Computed values

Al(C2H5)3 adsorbed on Al-terminated θ-CuAl2(001) precovered with 1.1 acac per nm², 1.83 nm² cell, acac: acetylacetonate by rev-vdW-DF2 (remark: the surface itself rearranges; it may split as it lands) -> shortest bond from adsorbate Al to surface Al 2.67 Å, shortest bond from adsorbate C to surface Al 2.21 Å, longest Al-C bond length within the adsorbate 2.23 Å, longest C-C bond length within the adsorbate 1.54 Å
atomic Al adsorbed on Al/Sc-terminated Al3Sc(111) by rev-vdW-DF2 -> shortest bond from adsorbate Al to surface Al 2.60 Å